Calculated properties

| Crystal | System | Method | Remark | Result |
|---|---|---|---|---|
| O-site N dopant in low-density a-InGaZnO4 (4.75 g/cc) | original O-site coordination: 1 Ga + 2 In at 1.82, 2.06 and 2.11 Å, respectively | HISS | a learned potential made the glass; not checked against measurements, and a related check on crystals missed; a single hole may be bound too weakly; one site in one model | U_eff 1.02 eV |
| Si vacancy near the interface of SiO2 on 4H-SiC(11-20) | on the 4H-SiC side, 3.8 Å from interface 2, site with 4 C nearest neighbors | TASK | one site in one model; the defect moves or rebonds away from this site; the same calculation in HSE06 missed its lab check | defect effective U parameter centered on charge state +1 0.84 eV; defect effective U parameter centered on charge state 0 -0.95 eV; defect effective U parameter centered on charge state -1 0.96 eV |
| interstitial O in amorphous In-Ga-Zn oxide (In:Ga:Zn = 1:4:1) | at a site where it rests at charge 0 as a peroxide ion, with O bonded to Ga at 1.84 Å, Zn at 2.04 Å, and O bonded to In at 2.22 Å, Ga at 2.28 Å | r²SCAN | a learned potential made the glass; not checked against measurements, and a related check on crystals missed; a single hole may be bound too weakly; one site in one model; includes a lasting rearrangement of the glass; a lower form of another sort isn't counted; the holes would rather be in the valence band | U_eff -0.44 eV |